DFT results

* GdAgS2 (P41212): r²SCAN electron mass (in the ab plane) 16 m_e, electron mass (along c) 8.9 m_e
* monoclinic K3TmBi2S6 (potassium thulium bismuth sulfide) (C2/m, monoclinic): r2SCAN+rVV10 electron mass (along a) 0.40 m_e, electron mass (along b) 0.41 m_e, electron mass (normal to the ab plane) 18 m_e
* Ra2MnAs2 (Ibam): r2SCAN+rVV10 electron mass (along c) 0.26 m_e, electron mass (along b) 0.78 m_e, electron mass (along a) 0.79 m_e
* CaVO3 (P-1): r2SCAN+U electron mass (at 6° from a) 0.48 m_e, electron mass (at 6° from b) 0.54 m_e, electron mass (normal to the ab plane) 10 m_e
* InCrO4Cl (C2/m): r²SCAN electron mass (along b) 1.7 m_e, electron mass (at 3° from c) 3.0 m_e, electron mass (at 3° from the normal to the bc plane) 6.2 m_e
* W4PCl11 (P1): r2SCAN+U+rVV10 electron mass (at 9° from c) 1.0 m_e, electron mass (at 9° from [1−10]) 3.0 m_e
* triclinic Ni5(PO4)4 (P-1, triclinic): r2SCAN+U electron mass (at 11° from [01−1]) 12 m_e, electron mass (at 9° from the normal to the bc plane) 44 m_e, electron mass (at 12° from [011]) 49 m_e
* monoclinic MgNb2Ir3Sb3 (magnesium niobium iridium antimonide) (Cc, monoclinic): r²SCAN electron mass (along b) 0.50 m_e, electron mass (at 13° from [101]) 0.56 m_e, electron mass (at 13° from [10−1]) 0.85 m_e
* monoclinic Sr2MnMoO6 (strontium manganese molybdenum oxide) (C2/c, monoclinic): r2SCAN+U electron mass (along b) 0.82 m_e, electron mass (along c) 0.83 m_e
* orthorhombic BaPmAgTe3 (barium promethium silver telluride) (Cmcm, orthorhombic): r2SCAN+rVV10 electron mass (along a) 0.33 m_e, electron mass (along c) 0.95 m_e, electron mass (along b) 0.96 m_e
* rhombohedral Pm6IrO12 (promethium iridium oxide) (R-3, rhombohedral): r²SCAN electron mass (in the ab plane) 27 m_e, electron mass (along c) 33 m_e
* triclinic C6H10N4O4 (P-1, triclinic): r2SCAN+rVV10 electron mass (at 9° from b) 2.4 m_e, electron mass (at 25° from [1−11]) 5.8 m_e, electron mass (at 15° from [10−1]) 8.7 m_e